DFT results

1. low-density amorphous InGaZnO4 (4.75 g/cm³), Zn atom (bonded to 4 O; 2.90 Å from the defect) at interstitial H (charge +1; as a hydroxyl; nearest metals Zn at 2.4 Å, In at 2.5 Å, Zn at 2.8 Å, Zn at 2.9 Å and Ga at 3.2 Å): HSE06 on r2SCAN geometries (remark: such values missed their lab check; a learned potential made the glass; includes a lasting rearrangement of the glass) ⁶⁷Zn quadrupole coupling constant (C_Q) -20.8 MHz
2. alpha-quartz silica, N-Ge pair (N_O–Ge_Si), charge state 0, C1 symmetry: RPBE at r2SCAN's lattice N–Si bond length at the defect 1.729 angstrom